r²SCAN run on ThNi2P2 (Pnma) finished: mean net atomic charge of Th from Bader analysis = 1.94 e, mean net atomic charge of Ni from Bader analysis = -0.08 e, mean net atomic charge of P from Bader analysis = -0.89 e
r²SCAN run on Pt12CoFe6 (#148) finished: mean net atomic charge of Fe from Bader analysis = 0.87 e, mean net atomic charge of Co from Bader analysis = 0.71 e, mean net atomic charge of Pt from Bader analysis = -0.49 e
r²SCAN run on Ga2Pd5Mg12 (#12) finished: mean net atomic charge of Mg from Bader analysis = 1.41 e, mean net atomic charge of Pd from Bader analysis = -2.57 e, mean net atomic charge of Ga from Bader analysis = -2.06 e
r²SCAN run on Al2CuCr (#123) finished: mean net atomic charge of Cr from Bader analysis = -0.24 e, mean net atomic charge of Cu from Bader analysis = -1.44 e, mean net atomic charge of Al from Bader analysis = 0.84 e
r2SCAN+rVV10 run on C12H22Er2O23 (#1) finished: mean net atomic charge of Er from Bader analysis = 2.32 e, mean net atomic charge of H from Bader analysis = 0.49 e, mean net atomic charge of C from Bader analysis = 1.13 e, mean net atomic charge of O from Bader analysis = -1.26 e
r²SCAN run on GaMn2Hf2 (#127) finished: mean net atomic charge of Hf from Bader analysis = 1.19 e, mean net atomic charge of Mn from Bader analysis = -0.81 e, mean net atomic charge of Ga from Bader analysis = -0.76 e
r²SCAN run on GaRh2Se4 (Fd-3m) finished: mean net atomic charge of Ga from Bader analysis = 0.80 e, mean net atomic charge of Rh from Bader analysis = 0.35 e, mean net atomic charge of Se from Bader analysis = -0.37 e
r²SCAN run on FeCuGe4 (I4/mcm) finished: mean net atomic charge of Fe from Bader analysis = -0.04 e, mean net atomic charge of Cu from Bader analysis = 0.05 e, mean net atomic charge of Ge from Bader analysis = 0.00 e
r²SCAN run on MnGa (C2/m) finished: mean net atomic charge of Mn from Bader analysis = 0.31 e, mean net atomic charge of Ga from Bader analysis = -0.31 e
r²SCAN run on Mo2CrS4 (#15) finished: mean net atomic charge of Cr from Bader analysis = 1.24 e, mean net atomic charge of Mo from Bader analysis = 1.21 e, mean net atomic charge of S from Bader analysis = -0.92 e
r²SCAN run on InAuZr6 (#200) finished: mean net atomic charge of Zr from Bader analysis = 0.66 e, mean net atomic charge of Au from Bader analysis = -2.35 e, mean net atomic charge of In from Bader analysis = -1.61 e
r2SCAN+rVV10 run on CaTe (P63/mmc) finished: mean net atomic charge of Ca from Bader analysis = 1.47 e, mean net atomic charge of Te from Bader analysis = -1.47 e
r2SCAN+rVV10 run on Y2Se (#164) finished: mean net atomic charge of Y from Bader analysis = 0.79 e, mean net atomic charge of Se from Bader analysis = -1.59 e
r2SCAN+U+rVV10 run on Fe2TeO3Cl2 (#11) finished: mean net atomic charge of Fe from Bader analysis = 1.45 e, mean net atomic charge of O from Bader analysis = -1.28 e, mean net atomic charge of Te from Bader analysis = 2.38 e, mean net atomic charge of Cl from Bader analysis = -0.71 e
r2SCAN+rVV10 run on Ba2ZnBiAs (P21/m) finished: mean net atomic charge of Ba from Bader analysis = 1.32 e, mean net atomic charge of Zn from Bader analysis = 0.09 e, mean net atomic charge of Bi from Bader analysis = -1.23 e, mean net atomic charge of As from Bader analysis = -1.51 e
r²SCAN run on GaCoFeGe (#216) finished: mean net atomic charge of Fe from Bader analysis = 0.00 e, mean net atomic charge of Co from Bader analysis = -0.26 e, mean net atomic charge of Ga from Bader analysis = 0.33 e, mean net atomic charge of Ge from Bader analysis = -0.07 e
r²SCAN run on IrMgSc2 (#123) finished: mean net atomic charge of Sc from Bader analysis = 1.42 e, mean net atomic charge of Ir from Bader analysis = -2.64 e
r²SCAN run on MoSc2BiO8 (#65) finished: mean net atomic charge of Bi from Bader analysis = 2.35 e, mean net atomic charge of Sc from Bader analysis = 2.15 e, mean net atomic charge of Mo from Bader analysis = 2.86 e, mean net atomic charge of O from Bader analysis = -1.19 e
r²SCAN run on AcCaPH2 (#63) finished: mean net atomic charge of Ca from Bader analysis = 1.42 e, mean net atomic charge of Ac from Bader analysis = 1.94 e, mean net atomic charge of P from Bader analysis = -1.90 e, mean net atomic charge of H from Bader analysis = -0.73 e
r²SCAN run on Rh2CeSi (#63) finished: mean net atomic charge of Ce from Bader analysis = 1.56 e, mean net atomic charge of Rh from Bader analysis = -1.12 e, mean net atomic charge of Si from Bader analysis = 0.67 e
r2SCAN+U run on Mn4SrO8 (#12) finished: mean net atomic charge of Sr from Bader analysis = 1.70 e, mean net atomic charge of Mn from Bader analysis = 1.90 e, mean net atomic charge of O from Bader analysis = -1.16 e
r²SCAN run on RhSbS3 (#62) finished: mean net atomic charge of Rh from Bader analysis = 0.62 e, mean net atomic charge of Sb from Bader analysis = 1.23 e, mean net atomic charge of S from Bader analysis = -0.61 e
r²SCAN run on Mg6NiCu5 (Immm) finished: mean net atomic charge of Mg from Bader analysis = 1.55 e, mean net atomic charge of Ni from Bader analysis = -1.79 e, mean net atomic charge of Cu from Bader analysis = -1.51 e
r2SCAN+rVV10 run on La4GeS3 (#166) finished: mean net atomic charge of La from Bader analysis = 1.59 e, mean net atomic charge of Ge from Bader analysis = -1.80 e, mean net atomic charge of S from Bader analysis = -1.52 e
r2SCAN+rVV10 run on SrGdCuTe2S (Cmcm) finished: mean net atomic charge of Sr from Bader analysis = 1.50 e, mean net atomic charge of Gd from Bader analysis = 1.77 e, mean net atomic charge of Cu from Bader analysis = 0.26 e, mean net atomic charge of Te from Bader analysis = -1.13 e, mean net atomic charge of S from Bader analysis = -1.28 e
r²SCAN run on Mg7Sr6H26 (#12) finished: mean net atomic charge of Sr from Bader analysis = 1.53 e, mean net atomic charge of Mg from Bader analysis = 1.66 e, mean net atomic charge of H from Bader analysis = -0.80 e
r²SCAN run on BaLaNi2As2 (P-3m1) finished: mean net atomic charge of Ba from Bader analysis = 1.25 e, mean net atomic charge of La from Bader analysis = 1.58 e, mean net atomic charge of Ni from Bader analysis = -0.30 e, mean net atomic charge of As from Bader analysis = -1.12 e
r²SCAN run on Hf2YF11 (#72) finished: mean net atomic charge of Y from Bader analysis = 2.47 e, mean net atomic charge of Hf from Bader analysis = 2.96 e, mean net atomic charge of F from Bader analysis = -0.76 e
r²SCAN run on Sn4CuY2 (#38) finished: mean net atomic charge of Y from Bader analysis = 1.61 e, mean net atomic charge of Cu from Bader analysis = -0.51 e, mean net atomic charge of Sn from Bader analysis = -0.68 e
r2SCAN+rVV10 run on beta-zinc chloride (#14) finished: mean net atomic charge of Zn from Bader analysis = 1.18 e, mean net atomic charge of Cl from Bader analysis = -0.59 e
r²SCAN run on Ga2PdNiCa (#119) finished: mean net atomic charge of Ca from Bader analysis = 1.41 e, mean net atomic charge of Ni from Bader analysis = -0.33 e, mean net atomic charge of Pd from Bader analysis = -0.81 e, mean net atomic charge of Ga from Bader analysis = -0.14 e
r2SCAN+rVV10 run on C9H13Cl3N2O (#2) finished: mean net atomic charge of C from Bader analysis = 0.33 e, mean net atomic charge of H from Bader analysis = 0.11 e, mean net atomic charge of O from Bader analysis = -1.27 e, mean net atomic charge of N from Bader analysis = -1.23 e, mean net atomic charge of Cl from Bader analysis = -0.25 e